DFT results

formula	space group	system	functional	remark	result
monoclinic NiAuSe4	P2/m, no. 10	-	r2SCAN meta-GGA	-	electric field gradient (EFG) V_zz at gold nuclei 23.8 ×10²¹ V/m²; asymmetry parameter η of the Au EFG tensor 0.36
Sr2SnS4	Ama2	-	r2SCAN+rVV10	-	1D u_rms(Sr) at 0 K 0.050 Å; 1D u_rms(Sn) at 0 K 0.039 Å; 1D u_rms(S) at 0 K 0.056 Å
monoclinic LiMn(SO4)(OH)	P2_1/c, no. 14	evaluated at temperature T = 300 K	r2SCAN+U	-	heat-capacity-weighted anharmonic phonon linewidth as a percentage of frequency 2.5
Ba4Ta2O9	P63/m	Cl on O's site, site 12i at 0.11 0.36 0.61, in the growth that favours it most	r2SCAN with HSE06 band edges	further charges may be stable	E_form (E_F at midgap) 0.62 eV
monoclinic K2Au2ThTe4	C2/m, no. 12	Mössbauer signal from 197Au nuclei	r2SCAN+rVV10	-	Mössbauer quadrupole splitting of gold 3.30 mm/s; electric field gradient (EFG) V_zz at gold nuclei 30.9 ×10²¹ V/m²; asymmetry parameter η of the Au EFG tensor 0.17
monoclinic Ni2Pd3	C2/c, no. 15	-	r2SCAN + SOC	-	magnetocrystalline anisotropy K 0.036 MJ/m³; E_MAE 0.0077 meV per magnetic atom
tetragonal CrRh2Ir	P4/mmm, no. 123	-	r2SCAN + SOC	-	magnetocrystalline anisotropy K -2.01 MJ/m³; E_MAE -0.69 meV per magnetic atom
trigonal Ti3NbIn2	P-3m1, no. 164	-	r2SCAN meta-GGA	metallic, and in good metals electrons carry most of the heat	ratio of bulk modulus to shear modulus 2.35; longitudinal wave velocity 5.16 km/s; transverse sound velocity 2.69 km/s; v_m 3.01 km/s; T_D 340 K; minimum lattice thermal conductivity 0.84 W/m-K
film of SrSnO3(010) on Bi2OS2(001)	-	-	r2SCAN+rVV10 with HSE06 band edges	-	VBO (SrSnO3 − Bi2OS2) -1.88 eV; CBO (SrSnO3 − Bi2OS2) 1.03 eV
Tl2Mn2VSe4	C2/m	-	r2SCAN + SOC	-	magnetocrystalline anisotropy K 0.015 MJ/m³; E_MAE 0.0070 meV per magnetic atom
α-NbO2	-	C_O center, Wyckoff site 16f, x = 0.01, y = 0.37, z = 0.99, optimal growth conditions for forming this defect	r2SCAN with HSE06 band edges	further charges may be stable; The perfect crystal gains by a distortion that a defect or a carrier set off in another calculation, so it is probably unstable at 0 K, and these numbers are for the undistorted form	E_f(q = 0, E_F = E_VBM) 2.13 eV; E_f(q = -1, E_F = E_VBM) 3.14 eV; E_f(q = -2, E_F = E_VBM) 4.21 eV
orthorhombic ZrCrFe	Amm2, no. 38	-	r2SCAN + SOC	-	magnetocrystalline anisotropy K 0.18 MJ/m³; E_MAE 0.027 meV per magnetic atom; magnetic anisotropy field H_K 2.0 T; κ (magnetic hardness) 2.11; theoretical maximum energy product 10 kJ/m³
tetragonal Sr4Ti3IrO12	P4/m, no. 83	-	r2SCAN meta-GGA	-	Ir-site μ_spin magnitude (incl. SOC) 0.07 μB
orthorhombic Pd2Au2In3	Cmmm, no. 65	-	r2SCAN meta-GGA	-	electric field gradient (EFG) V_zz at gold nuclei 10.5 ×10²¹ V/m²; asymmetry parameter η of the Au EFG tensor 0.86
NbVNiPt	Pmmm	-	r2SCAN meta-GGA	-	asymmetry parameter η of the Nb EFG tensor 0.65
CdTcCl6	P-31m	-	r2SCAN + SOC	-	orbital magnetic moment of technetium with spins along [0 0.01 1] -0.017 μB; orbital magnetic moment of technetium with spins along [0 1 −0.01] -0.020 μB
orthorhombic Ni6RhPt5	Immm, no. 71	-	r2SCAN + SOC	-	Rh orbital magnetic moment (spin quantization axis along b) 0.049 μB; rhodium orbital moment m_orb for S ∥ a 0.071 μB
monoclinic Bi2Ge3S6	C2/m, no. 12	-	r2SCAN + SOC	The undoped crystal's own electrons and holes change the coefficient by 10 μV/K or more up to 10¹⁸ per cm³ at 300 K, up to 10¹⁹ at 600 K and up to 10²⁰ at 900 K, and the second set's often at heavier doping and lower temperature too. Those values, of which some even have their sign reversed, hang on the gap, and on giving electrons and holes the same relaxation time. r2SCAN usually makes a gap too narrow. HSE06 gives these bands a gap of 0.38 eV	smallest principal value of intrinsic σ/τ at 300 K 0.028 ×10¹⁸ per Ω m s; smallest principal value of intrinsic σ/τ at 600 K 0.35 ×10¹⁸ per Ω m s; smallest principal value of intrinsic σ/τ at 900 K 1.1 ×10¹⁸ per Ω m s
monoclinic Tl2HgAuCl6	C2/m, no. 12	-	r2SCAN+rVV10	-	electric field gradient (EFG) V_zz at mercury nuclei -51.1 ×10²¹ V/m²; asymmetry parameter η of the Hg EFG tensor 0.22; magnitude of e²qQ/h at the Hg site 478 MHz; highest Hg NQR frequency 241 MHz
tetragonal Ca5Ga3	I4/mcm, no. 140	-	r2SCAN meta-GGA	-	pressure coefficient of the highest-frequency mode 5.6 cm-1/GPa; mode gamma of the highest-energy phonon 0.82; minimum mode Grüneisen parameter γ_min (ω ≥ 50 cm-1) 0.2; B_0 33 GPa
CuAu-ordered GaAs0.5P0.5	-	Mn_Ga center, growth conditions giving the lowest defect formation energy	r2SCAN with HSE06 band edges	-	E_f(q = +1, E_F = E_VBM) 1.32 eV; E_f(q = 0, E_F = E_VBM) 0.99 eV; E_f(q = -1, E_F = E_VBM) 1.48 eV
monoclinic Ca2PtSnO6	P2_1/c, no. 14	Pt_Ca center, growth conditions giving the lowest defect formation energy	r2SCAN with HSE06 band edges	further charges may be stable	E_f(q = +2, E_F = E_VBM) 0.10 eV
orthorhombic YCuS2	Pnma, no. 62	-	r2SCAN meta-GGA	-	hole–LO-phonon Fröhlich coupling α_h 1.43; h⁺ polaron binding energy 53 meV; polaron effective mass m_p* (holes) 1.5 m₀
cubic K3Hg4F12	Im-3, no. 204	-	r2SCAN meta-GGA	-	magnitude of e²qQ/h at the Hg site 79.4 MHz; highest Hg NQR frequency 39.7 MHz
cubic Sr2MnFeO6	Fm-3m, no. 225	-	r2SCAN meta-GGA	-	Curie–Weiss θ 257 K
LaMnCoC2	I-4m2	-	r2SCAN meta-GGA	-	maximum magnon velocity 33 km/s
rhombohedral BiSiSe3	R-3, no. 148	Cl_Se center	HSE06 hybrid DFT	-	charge-state transition level (1-/1+) referenced to the VBM 0.76 eV; charge-state transition level (1-/1+) under the CBM 0.54 eV
orthorhombic Ga5As3Se3	Pmm2, no. 25	Gd_Ga center, 2g (0, 0.34, 0.01), in the defect's most favourable growth limit	r2SCAN+rVV10 with HSE06 band edges	-	E_form (E_F at midgap) 1.65 eV
monoclinic Ba5Ta2O9(O2)	C2/c, no. 15	free holes	HSE06 + SOC	-	Seebeck coefficient at 300 K and a carrier concentration of 1e+18 cm⁻³ 660 μV/K; Seebeck coefficient at 300 K and a carrier concentration of 1e+19 cm⁻³ 462 μV/K; Seebeck coefficient at 300 K and a carrier concentration of 1e+20 cm⁻³ 264 μV/K; Seebeck coefficient at 300 K and a carrier concentration of 1e+21 cm⁻³ 73 μV/K
orthorhombic Mg8AuGa2	Immm, no. 71	Mössbauer signal from 197Au nuclei	r2SCAN meta-GGA	-	Mössbauer quadrupole splitting of gold -0.83 mm/s; electric field gradient (EFG) V_zz at gold nuclei -7.39 ×10²¹ V/m²; asymmetry parameter η of the Au EFG tensor 0.63
tetragonal MnPtSnO6	P4_2nm, no. 102	evaluated at temperature T = 300 K	r2SCAN+U	-	50% thermal conductivity accumulation frequency at 100 nm grain size 108 1/cm; 90% thermal conductivity accumulation frequency at 100 nm grain size 223 1/cm
film of BiOCl(001) on MgRh2O4(100)	-	-	r2SCAN+rVV10 with HSE06 band edges	this method missed its lab check	VBO (BiOCl − MgRh2O4) -2.54 eV; CBO (BiOCl − MgRh2O4) -2.42 eV